According to r2SCAN+rVV10, NH4CaBr3 [Pnma, orthorhombic] has a m_h* along a of 0.94 m₀, a hole effective mass along b of 1.8 m₀ and a m_h* along c of 4.4 m₀.
According to r2SCAN+rVV10, the barium antimonide Ba3Sb2 [I-42d, tetragonal] has an effective hole mass parallel to the ab plane of 0.57 m₀ and a m_h* along c of 1.4 m₀.
According to r2SCAN+rVV10, TlSbP2S6 [P21, monoclinic] has an effective hole mass along a direction 18° from the a axis of 1.5 m₀, a m* of holes at 18° from the normal to (001) of 1.9 m₀ and a hole effective mass along b of 2.4 m₀.
At the r2SCAN+rVV10 level, Rb5HCl4 [Immm, orthorhombic] shows a hole effective mass along b of 2.0 m₀ and a m_h* along a of 3.8 m₀.
At the r2SCAN+rVV10 level, C5H8N12O5 [P-1, triclinic] shows an effective hole mass along a direction 3° from the a axis of 22 m₀.
At the r2SCAN+rVV10 level, GaInZnTe2S2 [C2, monoclinic] shows an effective hole mass along a direction 2° from the a axis of 0.15 m₀, a hole effective mass along b of 1.1 m₀ and a m* of holes at 2° from the normal to (001) of 6.4 m₀.
According to r2SCAN+rVV10, the cesium scandium antimonide Cs3ScSb2 [Ibam, orthorhombic] has a m_h* along c of 0.43 m₀, a m_h* along a of 0.51 m₀ and a hole effective mass along b of 9.4 m₀.
According to r2SCAN, the silver iridium sulfide AgIrS2 [P63/mmc, hexagonal] has an effective hole mass parallel to the ab plane of 1.2 m₀ and a m_h* along c of 0.48 m₀.
At the r2SCAN+rVV10 level, the rubidium bismuth beryllium chloride RbBiBe2Cl8 [R-3, rhombohedral] shows an effective hole mass parallel to the ab plane of 7.3 m₀ and a m_h* along c of 5.7 m₀.
At the r2SCAN+U level, the calcium manganese oxide CaMn2O4 [P21/m, monoclinic] shows an effective hole mass along a direction 12° from the a axis of 2.0 m₀ and a m* of holes at 12° from the normal to (001) of 8.5 m₀.
At the r2SCAN+U level, MgFeF4 [Cmmm] shows a m_h* along c of 4.5 m₀.
At the r2SCAN level, the sodium gold sulfide NaAuS [Ccce, orthorhombic] shows a m_h* along c of 1.8 m₀, a hole effective mass along b of 2.9 m₀ and a m_h* along a of 9.4 m₀.
At the r2SCAN+rVV10 level, Rb3TeSe [P-6] shows a m_h* along c of 0.71 m₀.
According to r2SCAN, BeCl2 [I41/acd] has an effective hole mass parallel to the ab plane of 6.3 m₀ and a m_h* along c of 36 m₀.
At the r2SCAN level, MgLa2O2Se2 [P-4m2, tetragonal] shows an effective hole mass parallel to the ab plane of 0.85 m₀ and a m_h* along c of 5.5 m₀.
At the r2SCAN level, the potassium niobium sulfide KNbS6 [Cc, monoclinic] shows an effective mass of holes in the [10−1] direction of 2.5 m₀, a hole effective mass along a direction 5° from [101] of 3.8 m₀ and a hole effective mass along b of 35 m₀.